Computed values

elementary step SiFI3* → SiFI2* + I* at the Co/Si-terminated (110) surface of CoSi2
functional: rev-vdW-DF2
length of the breaking Si-I bond in the transition state: 2.76 angstrom
imaginary frequency of the transition state (magnitude, rigid slab): 87 cm⁻¹
q_Bader(ads) at the TS: -0.20 e
ZPE correction to Ea,fwd: -0.03 eV

surface reaction SiI2OCH3(a) → SiIOCH3(a) + I(a) on the Si termination of HfSi(210) (unit cell axes b < c < a)
functional: rev-vdW-DF2
length of the breaking Si-I bond in the transition state: 3.52 angstrom
imaginary frequency of the transition state (magnitude, rigid slab): 38 cm⁻¹
q_Bader(ads) at the TS: -0.79 e
ZPE correction to Ea,fwd: -0.02 eV

SiH2I2(ads) → SiH2I(ads) + I(ads) on TaSi2(10-12) (Si termination, Cl precoverage 9.2 nm⁻²), 1.53 nm² of surface per periodic cell
functional: rev-vdW-DF2
remark: the layer has a lower arrangement that the search missed; the barrier may be too high, as the path starts above the reactants' lowest state; the surface itself rearranges; counts from the reactant's rearranged layer; the top may be too high, as its layer is in a higher form than the reactant's; may include a further rebuilding of the surface; the layer is metastable; DFT didn't follow the whole path
length of the breaking Si-I bond in the transition state: 2.51 angstrom
imaginary frequency of the transition state (magnitude, rigid slab): 66 cm⁻¹
q_Bader(ads) at the TS: 0.01 e
ZPE correction to Ea,fwd: -0.07 eV

SiH2I2* → SiH2I* + I* on Si-terminated IrSi(011) (b < a < c) with 5.1 F nm⁻² preadsorbed, 1.57 nm² of surface per periodic cell
functional: rev-vdW-DF2
length of the breaking Si-I bond in the transition state: 2.75 angstrom
imaginary frequency of the transition state (magnitude, rigid slab): 139 cm⁻¹
q_Bader(ads) at the TS: 0.56 e
ZPE correction to Ea,fwd: -0.01 eV